Simulation summary

When Rh1 Ru1 Si2 Sr2 (space group P4̄m2, #115) is calculated with WC (remark: doubtful: it includes the strain energy of another functional's geometry), the ΔHf is -0.7 eV per atom.